First-principles data

an isolated pair of neutral Rb and Lu atoms, lowest electronic state found, relative to the separate atoms by scalar-relativistic MP2 (remark: not checked against measurements) => interaction energy ΔE_int at 1.6 Å 22.25 eV, interaction energy ΔE_int at 1.8 Å 11.46 eV, interaction energy ΔE_int at 2 Å 6.347 eV, interaction energy ΔE_int at 2.2 Å 3.871 eV, interaction energy ΔE_int at 2.4 Å 2.416 eV, interaction energy ΔE_int at 2.6 Å 1.583 eV
anatase polymorph of TiO2 with substitution of 2 Ti by La and 2 O by Cl in every 8 formula units, stress-free P-1 cell, most stable atomic arrangement found, axes from the ideal anatase unit cell (a ≤ b) by r2SCAN+rVV10 (remark: this method missed its lab check; the anatase cell is probably only metastable; the anatase cell is partly reconstructed) => soft-mode frequency along the a axis 490 cm^-1, soft-mode frequency along the b axis 91 cm^-1, soft-mode wavenumber along c 134 cm^-1, fractional soft-mode contribution to ε_ion along a 0.15, proportion of the ionic dielectric response along b arising from the soft phonon 0.11, soft-mode fraction of the ionic dielectric constant along c 0.15
gas-phase reaction CH3CH(CH3)NHCCH → CH3CHCH2 + CHCNH2 by PBE0-D3(BJ) (remark: not checked against measurements) => heat of reaction, ΔH, at 298 K 89.1 kJ mol⁻¹, entropy change on reaction at a temperature of 298 K and a pressure of 1 bar 168 J/(mol K)
the gas-phase reaction Mo(CO)5 → Mo(CO)4 + CO by a collision-limit estimate on ωB97M-V//PBE0-D3(BJ) (remark: not checked against measurements) => log10 of an upper bound on the high-pressure rate constant in s⁻¹ at 200 °C 2.0, log10 of an upper bound on the high-pressure rate constant in s⁻¹ at 300 °C 4.8, log10 of an upper bound on the high-pressure rate constant in s⁻¹ at 400 °C 6.8
TaRhP (Pnma), r2SCAN-relaxed structure, b < a < c by LAK => vF (Fermi-surface average) 3.38 ×10⁵ m/s
CaRh2Si2 (I4/mmm), geometry optimized at the r²SCAN level by DFT (PBEsol) => vF (Fermi-surface average) 6.68 ×10⁵ m/s
layered hexagonal (held flat) AlN with La on 25% of the cation sites, stress-free, one quasi-random Al36La12N48 cell by HSE06 on r2SCAN+rVV10 geometries (remark: not checked against measurements) => E_VBM − E_VBM(wurtzite), aligned at the anions 0.56 eV, ΔCBM vs. wurtzite, anion alignment -0.19 eV
C2H6(ads) → 2 CH3(ads) on RuAl(100) with Al termination by optB88-vdW//rev-vdW-DF2 (remark: not checked against measurements) => surface reaction energy ΔE, each adsorbate in its own cell -0.40 eV
aqueous oxidation of the Si-H bond of Si(OH)-H on an edge of a ten-atom cage cut from silicon and capped with H, as on a (100) face (a cluster model of silicon) by peracetic acid, 3 extra explicit H2O, [etchant] = 1 M, multistep oxidation pathway by B3LYP-D4/C-PCM (remark: this method missed its lab check) => Gibbs free energy increase at 25 °C between the two points that define the ωB97M-V barrier 85.5 kJ mol⁻¹
C2H6 adsorbed on Ru(0001), with a full layer of H in fcc hollows, coverage 0.99 per nm², intact by r2SCAN+rVV10 (remark: not checked against measurements) => adsorption energy (negative if bound) -0.23 eV
the gas-phase dissociative ionization e⁻ + ZrCpCl2 → ZrCpCl⁺ + Cl + 2 e⁻ by r2SCAN-D4//ωB97X-D3(BJ) (remark: not checked against measurements) => 0 K thermochemical threshold energy 11.53 eV
gas-phase reaction Zn(CF3)Cl → ZnCl + CF3 by a collision-limit estimate on ωB97M-V//PBE0-D3(BJ) (remark: not checked against measurements) => log10 of an upper bound on the high-pressure rate constant in s⁻¹ at 200 °C -15.0, log10 of an upper bound on the high-pressure rate constant in s⁻¹ at 300 °C -9.2, log10 of an upper bound on the high-pressure rate constant in s⁻¹ at 400 °C -5.1
short-circuited CoSi2/o-HfO2/CoSi2 heterostructure (polar Pca2_1 phase, Si-terminated electrodes, all layers (111)-oriented), 6 cation planes thick, fluorite-type CoSi2 strained to fit the film, abrupt single-domain model, polarization counted from cubic fluorite, at the interface that the polarization points toward by r2SCAN+rVV10 (remark: not checked against measurements; the electrode is strained by up to 5.3%) => areal density of contacts between hafnium in the film and cobalt in the electrode 8.9 per nm², d_min(Hf_film–Co_electrode) 3.08 Å, mean separation of film Hf and electrode Co atoms in contact across the interface 3.34 Å
β-Si3N4 (P63/m), vacancy of Si next to interstitial O, charge +3, spin 1/2, about C1 symmetry, nucleus: N with 1 O at 1.41 Å and 2 Si at 1.72 to 1.74 Å, 2.26 Å from the atom with the most spin by r2SCAN on HSE06 geometries (remark: in a test radical the isotropic part was over 25% off the all-electron value) => isotropic hyperfine parameter A_iso of ¹⁴N 6.34 MHz, dipolar hyperfine coupling T of ¹⁴N (A∥ = A_iso + 2T) 1.24 MHz
surface-hydroxylated α-Al2O3(0001) with bridge-bonded OH at an areal density of 15.3 nm⁻², band of the bend of CH bonded to two C and Hf (the 8th highest in wavenumber of 8 such; one mode per cell) at the reacting site after the step O-H* + Hf(MeCp)2Me(OMe) → O-Hf(MeCp)2(OMe)* + CH4, in-plane cell area of 1.4 nm² by rev-vdW-DF2 (remark: such values missed their lab check in r2SCAN+rVV10; the product may have lower forms) => ω_harm 761 cm^-1
W(CO)6 on unpassivated, bare Mo(110), molecularly adsorbed at 0.89 per nm² by r2SCAN+rVV10 (remark: partly dissociated, with a bond stretched by over 18%) => shortest W_ads–Mo_surf bond distance 2.69 Å, shortest C_ads–Mo_surf bond distance 2.02 Å, shortest O_ads–Mo_surf bond distance 2.12 Å, largest change in W–C bond distance upon adsorption 0.408 Å, largest change in C–O bond distance upon adsorption 0.220 Å